Simulation summary

Compound	Space group	Functional	Formation energy [eV/atom]
Ag2Zn2O5	P1, triclinic	r2SCAN	-0.74
CoGeS4	P2	r²SCAN+rVV10	-0.38
PtSnO4	Pmc21	r2SCAN	-1.18
Y2Te2S	C2/c, monoclinic	r²SCAN+rVV10	-1.92
ZrW2B4	Immm, orthorhombic	r2SCAN	-0.62
Y4Co3MnO14	R-3m, rhombohedral	r²SCAN+U	-2.46
TeSeO	P21	r²SCAN+rVV10	-0.51
Ti3(CN2)4	P6_3/mmc, hexagonal	r2SCAN	-0.51